Computed values

- hexagonal NaBeP (P-6m2), (11-20)-oriented surface, 3.7 Å film: DFT (LDA) EA 2.39 eV
- orthorhombic BaMgO2 (Pnma), (001)-oriented surface, 6.0 Å film: DFT-PBEsol EA 2.17 eV
- monoclinic MgFeF4 (C2/c), (001)-oriented surface, 7.1 Å film: hybrid DFT (HSE06) EA 2.70 eV
- orthorhombic barium zincate (Pnma), (100)-oriented surface, 6.0 Å film: hybrid DFT (HSE06) EA 1.41 eV
- alpha-cristobalite BeF2 (P41212), (001) surface, 8.3 Å film: hybrid DFT (HSE06) EA 2.01 eV
- tetragonal MgCuP (P4/nmm), (001)-oriented surface, 6.1 Å film: LAK EA 2.54 eV
- trigonal Ca3STe2 (P-3m1), (11-20)-oriented surface, 8.6 Å film: hybrid DFT (HSE06) EA 2.23 eV
- monoclinic HgGa2Se2 (C2/m), (010)-oriented surface, 3.7 Å film: DFT-PBEsol EA 3.79 eV
- KLi2As (Pmmn), (010) surface, 9.9 Å film: PBEsol+D3(BJ) EA 2.15 eV
- ScGaAl2O6 (P-3m1), (10-10) surface, 5.4 Å film: hybrid DFT (HSE06) EA 3.57 eV
- monoclinic BiSb3S2Te4 (Pm), sheet, 1 layer: r2SCAN+D3(BJ) (remark: doubtful) EA 4.22 eV
- Ga3Al2P4Sb (Imm2), (010) surface, 4.0 Å film: DFT (LDA) EA 3.97 eV
- trigonal CsNaPH (P3m1), (11-20)-oriented surface, 10.2 Å film: r2SCAN+D3(BJ) EA 1.69 eV
- monoclinic SiGe2N4 (P21/m), (010)-oriented surface, 7.6 Å film: DFT (r2SCAN) EA 4.77 eV
- tetragonal BaSr2Sc2O6 (I4/mmm), (101)-oriented surface, 8.0 Å film: SCAN+rVV10 EA 1.46 eV
- monoclinic ordered ZrSe1.5Te0.5 (Cc), sheet, 2 layers: r2SCAN+D3(BJ) EA 5.13 eV
- CaPS3, neutral S-on-P antisite in a sheet, 40-atom cell: DFT (r2SCAN) (remark: doubtful) EA 4.76 eV
- trigonal ordered Ga0.5Al0.5P0.5As0.5 (P3m1), (11-20)-oriented surface, 7.8 Å film: DFT (r2SCAN) EA 3.84 eV
- monoclinic SnTeS4 (C2/m), sheet, 5 layers: DFT (LDA) (remark: doubtful: the cell may not be fully relaxed) EA 5.47 eV
- Sc2Se3 (Fddd), (010) surface, 8.0 Å film: hybrid DFT (HSE06) EA 4.04 eV
- monoclinic LiBaGaP2 (C2/m), (100)-oriented surface, 10.8 Å film: hybrid DFT (HSE06) EA 2.47 eV
- monoclinic Hg2ZnSeTe2 (Cm), (010)-oriented surface, 4.4 Å film: MS1 EA 3.66 eV
- rhombohedral RbLi2YCl6 (R-3), (11-20)-oriented surface, 6.5 Å film: r2SCAN+rVV10 EA 2.22 eV
- LiNbO3-type LiUO3, (11-20)-oriented surface, 5.4 Å film: DFT (r2SCAN) EA 3.08 eV
- laurionite-type BaHOCl, (010)-oriented surface, 11.9 Å film: vdW-DF-cx EA 0.35 eV
- monoclinic Hg3S2Se (Cc), (010)-oriented surface, 19.0 Å film: vdW-DF2 EA 5.18 eV
- orthorhombic MgCd2SSe2 (Cmc21), (100)-oriented surface, 12.6 Å film: r2SCAN+D4 EA 4.06 eV
- orthorhombic SrN6 (Fddd), (010)-oriented surface, 11.5 Å film: DFT (LDA) EA 2.54 eV
- SnGe (P21), (100) surface, 12.6 Å film, hydrogen-capped: DFT (LDA) EA 4.10 eV
- monoclinic ordered BiSbSe1.5Te1.5 (P2/m), sheet, 2 layers: SG4 EA 4.79 eV
- rhombohedral sodium hexachloropalladate (R-3), sheet, 1 layer: DFT (LDA) EA 6.12 eV
- orthorhombic CsGaP (Immm), (100)-oriented surface, 7.7 Å film: DFT (r2SCAN) EA 2.82 eV